Calculated properties

Q: What does r²SCAN give for an In atom (bonded to 6 O; 3.74 Å from the defect) at interstitial H (charge -1; as H on metal; nearest metals Zn at 1.8 Å, In at 1.8 Å, In at 2.6 Å, In at 3.2 Å and Ga at 3.3 Å) in amorphous-phase InGaZnO4 (remark: not checked against measurements; a learned potential made the glass; usually not the lowest form at this charge; includes a lasting rearrangement of the glass; without the cell's charged background, about 0.2 eV higher per unit of positive charge; with the core hole its sign may differ)?
A: The In 1s binding energy shift in the initial-state approximation, relative to the In mean in the pristine film is -0.61 eV and the In 1s BE shift (initial state only, same atom, defective minus pristine) is -0.05 eV.

Task: estimate the r²SCAN result for an In atom (bonded to 5 O and 1 H; to 6 O without the defect; 1.84 Å from the defect) at an O vacancy holding two H (charge 0; as two H on metals; the missing O was bonded to 4 In and 1 Zn; nearest metals Zn at 1.7 Å, In at 2.4 Å, In at 2.6 Å, In at 2.7 Å and In at 2.7 Å) in amorphous In-Zn oxide (In:Zn = 5:1) (remark: not checked against measurements; a learned potential made the glass; with the core hole its sign may differ).
Answer: In 1s binding energy shift in the initial-state approximation, relative to the In mean in the pristine film -0.06 eV and In 1s BE shift (initial state only, same atom, defective minus pristine) 0.05 eV

Task: estimate the r²SCAN result for an In atom (with a share of the trapped electrons; neighbours O at 2.12, 2.16, 2.18 and 2.20 Å; nearest metal In at 3.09 Å; 2.07 Å from the defect) at an O vacancy (charge 0; the missing O was bonded to 3 In and 1 Zn; nearest metals In at 1.7 Å, In at 2.1 Å, Zn at 2.4 Å, In at 2.7 Å and Zn at 3.1 Å) in amorphous multicomponent oxide with In, Ga and Zn cations in a mole ratio of 4:2:3 (remark: not checked against measurements; a learned potential made the glass; it may ionize in a larger cell; with the core hole its sign may differ).
Answer: In 1s binding energy shift in the initial-state approximation, relative to the In mean in the pristine film -0.05 eV and In 1s BE shift (initial state only, same atom, defective minus pristine) 0.10 eV

Task: estimate the r²SCAN result for an In atom (bonded to 5 O; 3.97 Å from the defect) at an O vacancy (charge +2; the missing O was bonded to 2 In and 2 Zn; nearest metals Zn at 2.2 Å, In at 2.4 Å, In at 2.5 Å, Zn at 2.7 Å and Ga at 3.4 Å) in amorphous multicomponent oxide with In, Ga and Zn cations in a mole ratio of 3:1:1 (remark: not checked against measurements; a learned potential made the glass; without the cell's charged background, about 0.2 eV higher per unit of positive charge; with the core hole its sign may differ).
Answer: In 1s binding energy shift in the initial-state approximation, relative to the In mean in the pristine film 0.02 eV and In 1s BE shift (initial state only, same atom, defective minus pristine) 0.05 eV

Q: What does r²SCAN give for an In atom (bonded to 6 O; 3.50 Å from the defect) at interstitial H (charge -1; as H on metal; nearest metals Ga at 1.8 Å, In at 1.9 Å, Ga at 2.8 Å, In at 3.1 Å and In at 3.3 Å) in amorphous In-Ga-Zn oxide (In:Ga:Zn = 2:2:1) (remark: not checked against measurements; a learned potential made the glass; usually not the lowest form at this charge; without the cell's charged background, about 0.2 eV higher per unit of positive charge; with the core hole its sign may differ)?
A: The In 1s binding energy shift in the initial-state approximation, relative to the In mean in the pristine film is -0.28 eV and the In 1s BE shift (initial state only, same atom, defective minus pristine) is -0.15 eV.

Task: estimate the r²SCAN result for an In atom (bonded to 6 O; 2.65 Å from the defect) at interstitial H (charge -1; as a hydroxyl; nearest metals In at 2.6 Å, In at 2.7 Å, In at 2.7 Å, In at 3.2 Å and In at 3.2 Å) in amorphous In2O3 (remark: not checked against measurements; a learned potential made the glass; it may ionize in a larger cell; metals trap two of the electrons, and in HSE06 such forms are almost never as stable as charge +1; includes a lasting rearrangement of the glass; without the cell's charged background, about 0.2 eV higher per unit of positive charge; with the core hole its sign may differ).
Answer: In 1s binding energy shift in the initial-state approximation, relative to the In mean in the pristine film 0.28 eV and In 1s BE shift (initial state only, same atom, defective minus pristine) 0.54 eV

Q: What does r²SCAN give for an In atom (bonded to 4 O; 3.77 Å from the defect) at an O vacancy (charge 0; the missing O was bonded to 2 In, 1 Ga and 1 Zn; nearest metals Zn at 1.4 Å, In at 2.3 Å, In at 2.4 Å, Ga at 2.4 Å and Zn at 3.5 Å) in amorphous In-Ga-Zn oxide (In:Ga:Zn = 2:1:1) (remark: not checked against measurements; a learned potential made the glass; it may ionize in a larger cell; with the core hole its sign may differ)?
A: The In 1s binding energy shift in the initial-state approximation, relative to the In mean in the pristine film is 0.17 eV and the In 1s BE shift (initial state only, same atom, defective minus pristine) is -0.01 eV.

Q: What does r²SCAN give for an In atom (bonded to 6 O; 2.72 Å from the defect) at interstitial H (charge -1; as a hydroxyl; nearest metals In at 2.6 Å, Ga at 2.7 Å, In at 2.7 Å, In at 3.1 Å and Zn at 3.2 Å) in amorphous multicomponent oxide with In, Ga and Zn cations in a mole ratio of 10:1:1 (remark: not checked against measurements; a learned potential made the glass; metals trap two of the electrons, and in HSE06 such forms are almost never as stable as charge +1; includes a lasting rearrangement of the glass; without the cell's charged background, about 0.2 eV higher per unit of positive charge; with the core hole its sign may differ)?
A: The In 1s binding energy shift in the initial-state approximation, relative to the In mean in the pristine film is -0.35 eV and the In 1s BE shift (initial state only, same atom, defective minus pristine) is -0.22 eV.

Task: estimate the r²SCAN result for an In atom (bonded to 5 O; to 6 O without the defect; 2.49 Å from the defect) at interstitial H (charge -1; as H on metal; nearest metals Ga at 1.6 Å, In at 2.5 Å, In at 2.7 Å, Ga at 3.2 Å and Ga at 3.3 Å) in amorphous multicomponent oxide with In, Ga and Zn cations in a mole ratio of 3:2:1 (remark: not checked against measurements; a learned potential made the glass; usually not the lowest form at this charge; includes a lasting rearrangement of the glass; without the cell's charged background, about 0.2 eV higher per unit of positive charge; with the core hole its sign may differ).
Answer: In 1s binding energy shift in the initial-state approximation, relative to the In mean in the pristine film 0.21 eV and In 1s BE shift (initial state only, same atom, defective minus pristine) 0.21 eV